First-principles data

A surface Si atom (bonded to 3 Si, and to Ru of the adsorbate; 4.4 Å below the adsorbate-free surface's top heavy atom) beside reacted RuO4 (split into ORu (on Si) and 3 × O (on Si)) on NH2/H-terminated Si(100)-(2×1) (one of each per dimer, all NH2 on the same side of the dimer row) (coverage 0.85 per nm²) was studied in r²SCAN ΔSCF on r²SCAN+rVV10 geometries (remark: its lab check passed, but had no case like this; other products may be lower), where its binding energy Eb of the silicon 2p3/2 level with respect to the vacuum level of the surface without adsorbates (calibrated to one measured line) equals 103.29 eV, its Si 2p3/2 CLS relative to the substrate component equals 0.04 eV, its Si 2p3/2 core-level shift excluding final-state screening, relative to the same line of the substrate equals 0.12 eV and its final-state component of the Si 2p3/2 CLS (referenced to the substrate line) equals -0.08 eV. A Si atom (in C2H6ClSi; bonded to 2 C and Cl, and to C of the surface) of reacted SiMe3Cl (split into C2H6ClSi (on C and Si) and CH3 (on Si)) on 4H-SiC (11-20), clean (coverage 0.93 per nm²) was studied in PBEsol ΔSCF on r²SCAN+rVV10 geometries (remark: its lab check passed, but had no case like this; other products may be lower), where its binding energy Eb of the silicon 2p3/2 level with respect to the vacuum level of the surface without adsorbates (calibrated to one measured line) equals 106.98 eV and its Si 2p3/2 CLS relative to the substrate component equals 1.42 eV. Within PBEsol ΔSCF on r²SCAN+rVV10 geometries, a Si atom (in C5H16NSi2; bonded to N and 3 C) of reacted SiMe3(NHSiMe3) (split into C5H16NSi2 (on Al and N) and CH3 (on Al)) on bare AlN(10-10) (coverage 0.59 per nm²) (remark: its lab check passed, but had no case like this; other products may be lower) is found to have a binding energy Eb of the silicon 2p3/2 level with respect to the vacuum level of the surface without adsorbates (calibrated to one measured line) of 106.11 eV. A surface Si atom (bonded to 3 Ge, and to O of the adsorbate; 0.5 Å below the adsorbate-free surface's top heavy atom) beside intact adsorbed MoO2Cl2 on clean Si0.5Ge0.5(100)-p(2×2) with buckled dimers (coverage 0.82 per nm²) was studied in HSE06 ΔSCF on r²SCAN+rVV10 geometries (remark: its lab check passed, but had no case like this; one random arrangement of the alloy; at best metastable, as a reacted form is lower), where its binding energy Eb of the silicon 2p3/2 level with respect to the vacuum level of the surface without adsorbates (calibrated to one measured line) equals 104.98 eV and its Si 2p3/2 CLS relative to the substrate component equals 0.76 eV. A Si atom (in C8H20N2Si; bonded to H and 2 N, and to 2 Mo of the surface) of reacted SiH2(NEt2)2 (split into C8H21N2Si (on Mo) and H (on Mo)) on Mo(110) (clean surface) (coverage 0.65 per nm²) was studied in r²SCAN ΔSCF on r²SCAN+rVV10 geometries (remark: its lab check passed, but had no case like this; other products may be lower), where its EB(Si 2p3/2) (EF = 0, calibrated to one experimental line) equals 100.58 eV.